| Crystal | Symmetry | System | Theory | Remark | Defect formation energy [eV] |
|---|---|---|---|---|---|
| Zr₂VTe₆ (zirconium vanadium telluride) | - | neutral vacancy on the Te sublattice (next to 1 V and 2 Zr) in a sheet, 27-atom cell, μ_i = μ_i(pure element) | MACE-MPA-0 (machine-learned potential) | - | 1.47 |
| Zr4IrGa | P4/mcc | neutral Zr-on-Ga antisite, 24-atom cell, from the pure elements | rev-vdW-DF2 | doubtful: it includes the strain energy of another functional's geometry | 1.85 |
| ordered ZnS₀.₅Se₀.₅ | P1, triclinic | neutral Zn-on-Se antisite defect (site 2 of 3), 36-atom cell, μ_i = μ_i(pure element) | GGA-PBEsol | - | 4.45 |
| La₂AuCu₂ intermetallic | P4/mbm, tetragonal | neutral Cu self-interstitial, 30-atom cell, μ_i = μ_i(pure element) | HSE | doubtful: it includes the strain energy of another functional's geometry | 0.60 |